Calculated properties

compound, symmetry, system, functional, remark, result
amorphous InGaZnO4 quenched at 3 K/ps, -, "O atom (bonded to 1 In and 2 Ga; 1.99 Å from the defect) at an O vacancy (charge +2; the missing O was bonded to 2 In and 1 Ga; nearest metals Ga at 2.3 Å, In at 2.5 Å, Zn at 2.6 Å, In at 2.9 Å and Zn at 3.2 Å)", r2SCAN, "not checked against measurements; a learned potential made the glass; includes a lasting rearrangement of the glass; without the cell's charged background, about 0.2 eV higher per unit of positive charge; with the core hole its sign may differ", initial-state O 1s binding-energy shift (relative to its element's mean in the defect-free film) 0.30 eV; initial-state O 1s binding-energy shift (relative to the same atom without the defect) 0.24 eV
baddeleyite (zirconia), -, "Ta dopant on a Zr site neighboring a N dopant on an O site, charge +1, spin 1/2, on the O site with 3 Zr at a mean 2.09 Å, about C1 symmetry, nucleus: Zr with 6 O at 2.06 to 2.25 Å and 1 N at 2.18 Å, 2.18 Å from the atom with the most spin", r2SCAN on HSE06 geometries, this charge is never the stable one, net spin on the atom (in its Voronoi cell) -0.001 electrons
Cu (copper), Fm-3m, "Si-Ti complex formed by replacing two Cu atoms with one Si and one Ti, separated by 4.43 Å, their lattice sites by 4.37 Å, 2 host atoms adjacent to both, 108-site supercell", r2SCAN, -, shortest Ti-Cu distance 2.56 Å; displacement of Ti off the lattice site 0.03 Å
"In-Ga-Zn oxide (amorphous, 2:1:1 metal atomic ratio)", -, "Ga atom (bonded to 4 O; to 5 O without the defect; 2.30 Å from the defect) at an O vacancy (charge +2; the missing O was bonded to 1 In, 2 Ga and 1 Zn; nearest metals In at 1.9 Å, Ga at 2.2 Å, Zn at 2.2 Å, Ga at 2.3 Å and Zn at 2.9 Å)", LAK on r2SCAN geometries, such values missed their lab check; a learned potential made the glass, quadrupole coupling C_Q of ⁷¹Ga -11.9 MHz